Calculated properties

HSE12 predicts that intermetallic Li2CdIn (No. 216) (using the Li2IrIn cell parameters) has an average DOS within approximately ±0.2 eV of the Fermi level of 0.179 states/eV per atom and a mean carrier speed at the Fermi energy of 14.42 10⁵ m/s.
LDA gives intermetallic AuAg (No. 129) an average DOS within approximately ±0.2 eV of the Fermi level of 0.280 states/eV per atom and a mean carrier speed at the Fermi energy of 11.95 10⁵ m/s.